Computed values

amorphous InGaZnO_x (In/Ga/Zn molar ratio 2/3/1), Zn atom (bonded to 4 O; 3.55 Å from the defect) at an O vacancy holding one H (charge +1; as H on metal; the missing O was bonded to 1 In and 2 Ga; nearest metals Ga at 1.6 Å, In at 2.5 Å, Ga at 2.8 Å, Ga at 2.8 Å and In at 3.2 Å) by DFT-r2SCAN (remark: such values missed their lab check; a learned potential made the glass; includes a lasting rearrangement of the glass) => quadrupole coupling C_Q of ⁶⁷Zn 35.6 MHz, field-gradient asymmetry η 0.52
clean Rh(111), ordered monolayer of the phosphonic acid C8H19O3P (R-PO(OH)2 → RPO3H* + ½ H2, R = octyl), 4.6 molecules per nm², 2 per cell by r2SCAN+rVV10 on rev-vdW-DF2 geometries (remark: this kind of calculation missed its lab check; such changes were mostly too negative) => change in work function on coating -1.48 eV
Ta [Im-3m], randomly placed Pd atoms on Ta sites, 3.0 per 100 lattice sites by DFT-PBEsol => density 17.0 g/cm³, volume change from the perfect crystal with as many sites (uncertain by 0.5 points or more) -0.5 %
AlN [P6_3mc, No. 186], ordered alloy with Be substituting for 1 of 8 Al atoms, wurtzite structure, neutral Al7BeN8 cell of symmetry P3m1, in tension along [0001], other stresses relaxed by DFT-r2SCAN (remark: the cell distorts with no load, and only one orientation of that was followed) => transverse strain (along [2-1-10], at 1% tensile strain) -0.2 %, transverse strain (along [2-1-10], at 2.5% tensile strain) -0.4 %, transverse strain (along [2-1-10], at 5% tensile strain) -0.7 %, transverse strain (along [2-1-10], at 7.5% tensile strain) -1.0 %, transverse strain (along [2-1-10], at 10% tensile strain) -1.2 %, transverse strain (along [2-1-10], at 12.5% tensile strain) -1.3 %
the gas-phase protolysis Co(tmeda)Cl2 + (CH3)2NNH2 → Co(CH3N(CH3)NH)(tmeda)Cl + HCl, tmeda: tetramethylethylenediamine by collision-limit rate theory on ωB97M-V//ωB97X-D3(BJ) (remark: this method missed its lab check on rates; no saddle was found, and the real rate may be far lower) => log10 of an upper bound on the reaction probability per collision (100 °C, high-pressure limit) -17.8, log10 of an upper bound on the reaction probability per collision (200 °C, high-pressure limit) -14.4, log10 of an upper bound on the reaction probability per collision (300 °C, high-pressure limit) -12.3, log10 of an upper bound on the reaction probability per collision (400 °C, high-pressure limit) -10.7
Ga2O3 in the amorphous phase, Ga atom (bonded to 4 O at 1.78 to 1.86 Å), defect-free, quenched sample 5 by HSE06 on r2SCAN geometries (remark: such values missed their lab check; a learned potential made the glass) => quadrupole coupling C_Q of ⁷¹Ga -14.1 MHz
amorphous InGaO_x (In/Ga = 1/2), O vacancy with one H 2.5 Å away (charge 0; as H on metal; the missing O was bonded to 1 In and 3 Ga; the metals nearest to the vacant site are Ga at 1.8 Å, Ga at 2.0 Å, Ga at 2.3 Å, In at 2.6 Å and Ga at 3.2 Å) by DFT-HSE06 (remark: not checked against measurements; a learned potential made the glass) => energy relative to the mean of the two neighbouring charge states (positive if this form is never stable) 1.38 eV
amorphous InGaZnO_x (In/Ga/Zn molar ratio 1/3/2), O atom (bonded to 1 In, 1 Ga and 1 Zn; 2.74 Å from the defect) (the higher in shift of 2 such) at an O vacancy (charge +2; the missing O was bonded to 2 Ga and 1 Zn; nearest metals Ga at 2.0 Å, Zn at 2.2 Å, Ga at 2.2 Å, Ga at 2.9 Å and Ga at 2.9 Å) by DFT-r2SCAN (remark: not checked against measurements; a learned potential made the glass; without the cell's charged background, about 0.2 eV higher per unit of positive charge; with the core hole its sign may differ) => initial-state O 1s binding-energy shift (relative to its element's mean in the defect-free film) 0.11 eV, initial-state O 1s binding-energy shift (relative to the same atom without the defect) 0.49 eV
reaction HCl* → Cl* + H* on Ni-terminated δ-Ni2Si(100) (axes b < a < c) precovered with 2.9 PF3 per nm², 1.05 nm² cell by RPBE//rev-vdW-DF2 => activation barrier from the adsorbed reactant 0.09 eV, reverse activation barrier from the separately adsorbed products 1.09 eV
amorphous InGaZnO4 of low density (4.75 g/cm³), O atom (neighbours Zn at 1.91 Å (which has 4 O), Ga at 1.92 Å (4 O), In at 2.11 Å (3 O); 2.08 Å from the defect) at an O vacancy with one H 4.1 Å away (charge 0; as H on metal; the missing O was bonded to 1 In and 2 Ga; the metals nearest to the vacant site are In at 1.7 Å, Ga at 2.3 Å, Zn at 2.3 Å, Zn at 3.8 Å and Ga at 3.8 Å) by LAK on r2SCAN geometries (remark: not checked against measurements; a learned potential made the glass; this form is never the stable one in HSE06) => isotropic ¹⁷O hyperfine coupling -81.0 MHz, principal ¹⁷O hyperfine value (smallest in size) -68.0 MHz, principal ¹⁷O hyperfine value (middle in size) -69.0 MHz, principal ¹⁷O hyperfine value (largest in size) -107 MHz
Nb2N [P-31m, No. 162], vacancy-assisted tantalum migration, on Nb's site, paired with a vacancy of Nb, rich limits set by the pure elements or spontaneous vacancies, ignoring other compounds by PBEsol on r2SCAN geometries (remark: the same calculation in r2SCAN missed its lab check; diffusion in real samples may be far faster) => activation energy of diffusion with equilibrium vacancies (Nb-rich) 6.65 eV, activation energy of diffusion with equilibrium vacancies (N-rich) 5.04 eV
amorphous In-Zn oxide (In:Zn = 1:1), In atom (bonded to 5 O; 3.86 Å from the defect) at an O vacancy (charge 0; the missing O was bonded to 3 In; nearest metals In at 2.0 Å, In at 2.3 Å, In at 2.6 Å, Zn at 3.2 Å and Zn at 3.3 Å) by LAK on r2SCAN geometries (remark: such values missed their lab check, which had only other elements; a learned potential made the glass; it may ionize in a larger cell) => quadrupole coupling C_Q of ¹¹⁵In -283 MHz
the 180° domain wall on (010) in polar orthorhombic (Pca21) ZrO2, with the tetragonal pattern reversed and the polar layers in register, which is locally Pbca, strained across the polar axis by 0% along a and +1.5% along b by HSE06 on r2SCAN+rVV10 geometries (remark: not checked against measurements) => wall energy 10.8 mJ/m²
beta-Si3N4 [P6_3/m, No. 176], gallium incorporated on the silicon sublattice, neutral, 1 unpaired electron, 1e20 defects/cm³, averaged over directions by HSE06 (partly with r2SCAN force constants) + T-matrix and Boltzmann transport (remark: the same calculation in r2SCAN missed its lab check; leaves out scattering by the defect's spin or reorientation; may not be converged in the phonon mesh; this method makes the pure crystal's conductivity far too high) => lattice thermal conductivity at 200 K 115 W/(m K), lattice thermal conductivity at 400 K 63.8 W/(m K), lattice thermal conductivity at 600 K 46.3 W/(m K)
α-cristobalite SiO2(101) with a single-silanol density of 4.9 nm⁻², loss peak (mostly the O-H stretch of weakly hydrogen-bonded OH bonded to Si; the higher in wavenumber of 2 such) in the infrared difference spectrum (after less before, reacting groups only, field normal to the surface, 20 cm-1 line width) of the step O-SiMe3* + HfCl4 → O-HfCl3* + SiMe3Cl (earlier: SiMe3(NMe2) binds at O-H and loses NMe2 as HNMe2), 1.6 nm² cell by r2SCAN+rVV10 (remark: such values missed their lab check in r2SCAN+rVV10; the product may have lower forms) => harmonic wavenumber 3743 cm-1
bare Al(111), band of the rock of CH3 bonded to N (mixed with the antisymmetric N-C stretch of CH3 bonded to N; the 3rd highest in wavenumber of 3 such; 7 modes per cell) at the reacting site after the step Hf(NMe2)4 → Hf(NMe2)3* + NMe2*, 1.1 nm² cell by r2SCAN+rVV10 (remark: not checked against measurements; the product may have lower forms) => infrared intensity (per cell, field normal to the surface) 1.1 km/mol